Calculated properties

r2SCAN run on CuMgO₂ (copper magnesium oxide) (Cmme) finished: maximum spin moment within an atomic sphere = 0.55 μ_B, total energy of the lowest non-AM ordering minus that of the lowest AM ordering = -36 meV per magnetic atom
r2SCAN run on Pd₂Cu₂As (palladium copper arsenide) (C2/c) finished: minimum copper–arsenic bond distance d_min = 2.43 angstrom, minimum palladium–arsenic bond distance d_min = 2.53 angstrom
r²SCAN+rVV10 run on AgTe₃ (silver telluride) (I4/mmm) finished: reflectance dip wavelength = 570 nm, R_min at the reflectivity dip = 73 %
r2SCAN run on U₂Al₃C₄ (uranium aluminum carbide) (P6₃/mmc) finished: bandgap calculated with spin–orbit coupling (SOC) = 0.00 eV
r2SCAN run on ScTi₂N (scandium titanium nitride) (Cmmm) finished: single-crystal elastic constant C44 = 45.3 GPa, single-crystal elastic constant C55 = 72.1 GPa, single-crystal elastic constant C66 = 85.1 GPa
r2SCAN run on La-Rh-Pt compound La₆Rh₃Pt (P2₁/m) finished: Pt 5d orbital occupancy per atom = 9.0, DOS-weighted average of E − EF over occupied Pt 5d states = -3.38 eV
r2SCAN run on ordered Ga₀.₇₅Al₀.₂₅ (I4/mmm) finished: Ga 4s orbital occupancy per atom = 1.2, DOS-weighted average of E − EF over occupied Ga 4s states = -5.38 eV, Ga 4p orbital occupancy per atom = 1.9, DOS-weighted average of E − EF over occupied Ga 4p states = -4.52 eV, Al 3p orbital occupancy per atom = 1.8, DOS-weighted average of E − EF over occupied Al 3p states = -4.88 eV
r2SCAN run on Ni-Al-Sn compound Ni₁₂Al₃Sn (P4/mmm) finished: worst-axis resistivity scaling figure of merit ρ0 × λ = 21.8 ×10⁻¹⁶ Ω m², transport spin polarization = 16 %
r²SCAN+rVV10 shifted to the HSE06 gap run on CsKCeBr6 (P-31c) finished: calculated blueshift of the absorption onset from the bandgap = 0.18 eV, photon energy at which the direct absorption coefficient reaches 10 μm⁻¹ = 2.89 eV, direct absorption coefficient at 589 nm = 0.00 per μm, ideal solar cell efficiency η (thickness L = 0.5 μm, direct absorption) = 6.1 %
r2SCAN run on Sr2MgZn4Ge3 (P-4m2) finished: imaginary part of the dielectric constant due to interband transitions at 0.5 eV = 17, imaginary part of the dielectric constant due to interband transitions at 0.75 eV = 14, imaginary part of the dielectric constant due to interband transitions at 1 eV = 20, imaginary part of the dielectric constant due to interband transitions at 1.25 eV = 15, imaginary part of the dielectric constant due to interband transitions at 1.5 eV = 20, imaginary part of the dielectric constant due to interband transitions at 2 eV = 22
r2SCAN run on Ba-Au-In compound BaAu₂In₂ (Pnma) finished: E_f = -0.66 eV/atom
r2SCAN run on Er6Ni2Ga (Immm) (remark: 4f levels left out) finished: calculated band gap Eg = 0.00 eV
r2SCAN run on B₂GeV₅ (I4/mcm) finished: B 2p orbital occupancy per atom = 2.7, DOS-weighted average of E − EF over occupied B 2p states = -3.44 eV
r²SCAN+U shifted to the HSE06 gap run on FeRuO₄ (iron ruthenium oxide) (I4₁md) finished: calculated blueshift of the absorption onset from the bandgap = 0.30 eV, photon energy at which the direct absorption coefficient reaches 10 μm⁻¹ = 2.02 eV, direct absorption coefficient at 589 nm = 12 per μm, ideal solar cell efficiency η (thickness L = 0.5 μm, direct absorption) = 23.4 %
HSE06 run on Rb₂NaZn₂F₇ (rubidium sodium zinc fluoride) (I4/mmm) finished: calculated band gap Eg = 6.37 eV
r2SCAN run on Ti-Pd-Zn compound Ti₅PdZn₄ (Pmmm) finished: Drude plasma frequency = 3.57 eV, √⟨v_F²⟩ = 3.65 ×10⁵ m/s, ρ0λ product = 15.1 ×10⁻¹⁶ Ω m², plasma frequency along the direction where it is lowest = 3.25 eV, max. plasma freq. = 3.87 eV, resistivity scaling figure of merit ρλ for the best axis = 13.1 ×10⁻¹⁶ Ω m²